formula, space group, system, theory, remark, quadrupole interaction constant eQV_zz/h for zirconium-91 [MHz]
m-ZrO2, -, "chlorine dopant on an oxygen site paired with a tantalum dopant on a zirconium site, charge +1, spin 1/2, on the O site with 3 Zr at a mean 2.09 Å, about C1 symmetry, nucleus: Zr with 7 O at 2.04 to 2.32 Å, 4.0 Å from the atom with the most spin", PBEsol on HSE06 geometries, not checked against measurements, -23.4
ordered Hf0.5Zr0.5O2, Pc, "tantalum dopant on a hafnium site, polar orthorhombic phase, Hf and Zr in alternate (001) planes, charge -2, spin 1/2, about C1 symmetry, nucleus: Zr with 7 O at 2.04 to 2.25 Å, 3.4 Å from the atom with the most spin", r2SCAN on HSE06 geometries, not checked against measurements; this charge is never the stable one, 24.4